First-principles data

YKGeS₄ (#4) / r2SCAN+rVV10 shifted to the HSE06 gap / principal refractive index at 589 nm (axis nearly normal to the ab plane): 2.23 / index of refraction along b at a wavelength of 589 nm: 2.30 / index of refraction at 589 nm along a principal axis tilted 3° from a: 2.35
monoclinic Ba<sub>3</sub>Cu<sub>4</sub>Sb<sub>4</sub> (C2/m, no. 12) / r2SCAN+rVV10 / heat of formation: -0.7 eV/atom
tetragonal PaRb<sub>3</sub>Se<sub>8</sub> (I-42m, no. 121) / r2SCAN + spin-orbit coupling / spin splitting ΔE<sub>VB</sub>: 0.00 meV / conduction-band spin splitting Δ<sub>c</sub>: 23 meV / linear spin-splitting coefficient of the conduction band: 0.13 eV Å
NaCa2C3H (P4/mbm) / r2SCAN shifted to the HSE06 gap / n<sub>o</sub>(589 nm): 2.74 / refractive index for 589 nm light polarised parallel to the c-axis: 2.48
tetragonal Al<sub>4</sub>AuSi<sub>3</sub>Sr<sub>2</sub> (P-4m2, no. 115) / r2SCAN meta-GGA / heat of formation: -0.4 eV/atom
monoclinic F<sub>5</sub>H<sub>4</sub>N<sub>3</sub>O<sub>2</sub>S (P2<sub>1</sub>/m, no. 11) / r2SCAN+rVV10 / mean atoms-in-molecules (AIM) basin volume for N: 11.1 Å³ / mean atoms-in-molecules (AIM) basin volume for H: 2.5 Å³ / mean atoms-in-molecules (AIM) basin volume for S: 3.5 Å³ / mean atoms-in-molecules (AIM) basin volume for O: 13.9 Å³ / mean atoms-in-molecules (AIM) basin volume for F: 13.9 Å³
orthorhombic B<sub>14</sub>BeCa (Imma, no. 74) / HSE06 hybrid DFT / calculated band gap: 1.4 eV
hexagonal CeCuSi (P6<sub>3</sub>/mmc, no. 194) / r2SCAN meta-GGA / principal EFG component V<sub>zz</sub> at the Cu site: 8.05 ×10²¹ V/m² / asymmetry parameter of the electric field gradient at Cu: 0.00 / magnitude of e²qQ/h at the Cu site: 42.8 MHz / highest-frequency Cu NQR line: 21.4 MHz / principal EFG component V<sub>zz</sub> at the Si site: -0.65 ×10²¹ V/m² / asymmetry parameter of the electric field gradient at Si: 0.00